amorphous InGaZnO4, In atom (bonded to 6 O; 3.40 Å from the defect) at interstitial H (charge -1; as H on metal; nearest metals Ga at 1.6 Å, Ga at 2.6 Å, In at 2.7 Å, Zn at 2.9 Å and Ga at 3.0 Å)
functional: r²SCAN
remark: not checked against measurements; a learned potential made the glass; usually not the lowest form at this charge; without the cell's charged background, about 0.2 eV higher per unit of positive charge; with the core hole its sign may differ
initial-state In 1s binding-energy shift (relative to its element's mean in the defect-free film): -0.16 eV
initial-state In 1s binding-energy shift (relative to the same atom without the defect): -0.10 eV